Computed values

| crystal | case | functional | remark | theoretical Mo d in-gap level position (majority spin, mean) relative to the valence band maximum [eV] | theoretical low-energy edge of the majority-spin molybdenum d level in the forbidden gap, referenced to the valence band top [eV] | theoretical E$_{top}$ of the majority-spin Mo d gap level − E$_{VBM}$ [eV] | occupancy of the majority-spin Mo d-like gap state [%] | Mo-projected weight of the spin-majority Mo d gap state [%] |
|---|---|---|---|---|---|---|---|---|
| Zn$_2$SnO$_4$ (P$_{4122}$) doped with 3.1×10^21 cm^-3 Mo on Zn sites (12.5% substitution) | uncharged dopants in a regular array, each next to 6 oxygen atoms, r2SCAN lattice as before doping, SOC ignored | HSE06 on r²SCAN geometries | not checked against measurements; the valence band edge is ill-defined | 1.93 | 1.53 | 2.13 | 100 | 78 |
| Zn$_2$SnO$_4$ (P$_{4122}$) with substitutional Mo_Zn on 3.12% of Zn sites, 7.7×10²⁰ /cm³ | uncharged dopants in a regular array, each next to 6 oxygen atoms, r2SCAN lattice as before doping, SOC ignored | LAK on r²SCAN geometries | not checked against measurements | 1.61 | 1.43 | 1.75 | 100 | 78 |